Calculated properties

The reaction NH2N(CH3)2(g) → NH2* + N(CH3)2* (dissociative adsorption; NH2 goes to the N rest atom and N(CH3)2 to the Ga adatom) at an adatom and the nearest rest atom (bare Ga and bare N) on clean (2×2)-reconstructed GaN(0001̄) with gallium adatoms (lateral cell area of 1.05 nm²) was studied in r2SCAN+rVV10, where its N-N distance at the transition state (a bond that the reaction forms) equals 2.17 Å, its N-Ga distance at the transition state (a bond that the reaction forms) equals 1.93 Å, its N-N distance at the transition state (a bond that the reaction breaks) equals 2.13 Å and its lower bound on the transition state's imaginary frequency equals 472 cm-1.